Simulation summary

## beta-silicon nitride, vanadium replacing Si, +1 charge state, excluding phonon scattering by free carriers, isotropic average
r2SCAN + T-matrix and Boltzmann transport results
remark: this method missed its lab check on dopants that give free carriers; the defect's scattering is probably a little low; this method makes the pure crystal's conductivity far too high; a defect's relative effect may be much too large
concentration of defects at which the phonon thermal conductivity at room temperature falls by 10%: 1.1e+19 cm⁻³
concentration of defects at which the phonon thermal conductivity at room temperature falls by 50%: 1.7e+20 cm⁻³

## bare NiSi(010), in the setting Pnma, whose b is the shortest axis, C atom (bonded to 3 H and C; one of 2 alike) of intact adsorbed ZnEt2, coverage 0.44 per nm²
r2SCAN ΔSCF on r2SCAN+rVV10 geometries results
remark: not checked against measurements; the thin slab distorts; the surface is metastable, as it has a lower form; at best metastable, as a reacted form is lower
C 1s CLS (reference: C bonded to 3 H and C in gas-phase Et2Zn, work function φ of the adsorbate-free surface added): -1.60 eV
initial-state part of the C 1s shift (relative to C bonded to 3 H and C in gaseous ZnEt2, after adding the adsorbate-free surface's work function): 0.55 eV
final-state (screening) part of the C 1s shift (relative to C bonded to 3 H and C in gaseous ZnEt2, after adding the adsorbate-free surface's work function): -2.15 eV